DFT results

BeHg5Te6 (space group P3m1) by PET-OMat-S (machine-learned potential) => elastic stiffness constant C44 12.73 GPa, Poisson's ratio (Voigt–Reuss–Hill average) 0.332, longitudinal sound velocity vl (polycrystalline) 2.728 km/s, isotropic aggregate VS 1.367 km/s, ΘD (elastic) 140.2 K
Sc2Ru3Co (space group R-3m) by DFT-PBEsol => elastic stiffness constant C44 53.58 GPa, Poisson's ratio (Voigt–Reuss–Hill average) 0.362, longitudinal sound velocity vl (polycrystalline) 5.789 km/s, isotropic aggregate VS 2.691 km/s, ΘD (elastic) 364.9 K
In2PAs (space group P3m1) by DFT-PBEsol => elastic stiffness constant C44 23.38 GPa, Poisson's ratio (Voigt–Reuss–Hill average) 0.297, Vickers hardness (empirical model) 4.277 GPa, longitudinal sound velocity vl (polycrystalline) 4.338 km/s, isotropic aggregate VS 2.333 km/s, ΘD (elastic) 259.2 K
MgPb3SnSe5 (space group R3m) by MACE-MPA-0 (machine-learned potential) => elastic stiffness constant C44 32.46 GPa, Poisson's ratio (Voigt–Reuss–Hill average) 0.305, longitudinal sound velocity vl (polycrystalline) 3.296 km/s, isotropic aggregate VS 1.745 km/s, ΘD (elastic) 191.8 K
AgCu3Al6 (space group P3m1) by PET-OMat-S (machine-learned potential) => elastic stiffness constant C44 27.86 GPa, Poisson's ratio (Voigt–Reuss–Hill average) 0.363, longitudinal sound velocity vl (polycrystalline) 5.183 km/s, isotropic aggregate VS 2.404 km/s, ΘD (elastic) 321.8 K
Mn2SbBi (space group R-3m) by PET-OMat-S (machine-learned potential) => elastic stiffness constant C44 32.09 GPa, Poisson's ratio (Voigt–Reuss–Hill average) 0.385, longitudinal sound velocity vl (polycrystalline) 3.260 km/s, isotropic aggregate VS 1.408 km/s, ΘD (elastic) 166.5 K
LiRhS2 (space group R-3m) by PET-OMat-S (machine-learned potential) => elastic stiffness constant C44 14.06 GPa, Poisson's ratio (Voigt–Reuss–Hill average) 0.330, longitudinal sound velocity vl (polycrystalline) 4.856 km/s, isotropic aggregate VS 2.448 km/s, ΘD (elastic) 324.6 K
Zn3S2Te (space group P63mc) by SevenNet-l3i5 (machine-learned potential) => elastic stiffness constant C44 13.58 GPa, Poisson's ratio (Voigt–Reuss–Hill average) 0.364, longitudinal sound velocity vl (polycrystalline) 4.117 km/s, isotropic aggregate VS 1.905 km/s, ΘD (elastic) 223.3 K
Mn5Al2C3 (space group R-3m) by PET-OMat-S (machine-learned potential) => elastic stiffness constant C44 88.41 GPa, Poisson's ratio (Voigt–Reuss–Hill average) 0.265, longitudinal sound velocity vl (polycrystalline) 7.086 km/s, isotropic aggregate VS 4.005 km/s, ΘD (elastic) 603.2 K
MnFeHfSi2 (space group I-4m2) by DFT-PBEsol => elastic stiffness constant C44 97.99 GPa, Poisson's ratio (Voigt–Reuss–Hill average) 0.305, longitudinal sound velocity vl (polycrystalline) 6.003 km/s, isotropic aggregate VS 3.182 km/s, ΘD (elastic) 443.9 K
W2Nb3C5 (space group R-3m) by PET-OMAD-S (machine-learned potential) => elastic stiffness constant C44 171.3 GPa, Poisson's ratio (Voigt–Reuss–Hill average) 0.309, longitudinal sound velocity vl (polycrystalline) 6.616 km/s, isotropic aggregate VS 3.475 km/s, ΘD (elastic) 524.8 K
TiFeGe (space group P63/mmc) by MACE-MPA-0 (machine-learned potential) => elastic stiffness constant C44 35.22 GPa, Poisson's ratio (Voigt–Reuss–Hill average) 0.351, longitudinal sound velocity vl (polycrystalline) 5.609 km/s, isotropic aggregate VS 2.689 km/s, ΘD (elastic) 375.8 K
Zr5Se4 (space group I4/m) by MACE-MPA-0 (machine-learned potential) => elastic stiffness constant C44 42.69 GPa, Poisson's ratio (Voigt–Reuss–Hill average) 0.295, longitudinal sound velocity vl (polycrystalline) 4.670 km/s, isotropic aggregate VS 2.520 km/s, ΘD (elastic) 297.3 K
ordered Cd0.75Zn0.25Se (space group R3m) by PET-MAD-S 1.6 (machine-learned potential) => elastic stiffness constant C44 15.55 GPa, Poisson's ratio (Voigt–Reuss–Hill average) 0.344, longitudinal sound velocity vl (polycrystalline) 3.680 km/s, isotropic aggregate VS 1.796 km/s, ΘD (elastic) 199.6 K
Sn7Ge4Pb (space group P3m1) by PET-OMat-S (machine-learned potential) => elastic stiffness constant C44 19.43 GPa, Poisson's ratio (Voigt–Reuss–Hill average) 0.257, longitudinal sound velocity vl (polycrystalline) 3.469 km/s, isotropic aggregate VS 1.983 km/s, ΘD (elastic) 204.9 K
CaZnOS (space group P6_3mc) by MACE-MPA-0 (machine-learned potential) => elastic stiffness constant C44 34.08 GPa, Poisson's ratio (Voigt–Reuss–Hill average) 0.290, longitudinal sound velocity vl (polycrystalline) 5.677 km/s, isotropic aggregate VS 3.088 km/s, ΘD (elastic) 393.7 K